Calculated properties

LaRuZn11 (C2/m) by r2SCAN => free-carrier plasma energy without interband screening 3.97 eV, lowest principal unscreened plasma frequency 3.19 eV, lowest plasmon frequency 12.80 eV, quasi-static Q_LSPR (−ε1/ε2) at 633 nm 0.10, total solar absorptance of an opaque surface 36 %, VLT (10 nm film) 18 %